DFT results

## slab of hexagonal wurtzite Al0.75Sc0.25N(0001) in contact on both sides with the (0001) surface of short-circuited zirconium electrodes, 8 cation layers thick, ordered alloy with zigzag minority-cation chains, hcp Zr strained to match the film, single domain
r2SCAN+rVV10 results
remark: not checked against measurements; an interface reacted
normal component of the zero-field polarization for the geometry of the film's central layers, measured from the centrosymmetric layered hexagonal structure: 120.9 μC/cm2
electric displacement D at the film center: 123.4 μC/cm2
strain normal to the interface at the film's mid-thickness, taking bulk with the same in-plane lattice as zero: 0.4 %

## wurtzite CdSe in P63mc, Y on Cd's site
DD-RSH-CAM + a hydrogenic model with r2SCAN's band mass results
remark: spin-orbit coupling matters here, and is left out; this method missed its lab check
(0/1+) charge transition level above the VBM: 2.09 eV
(0/1+) charge transition level below the CBM: 0.02 eV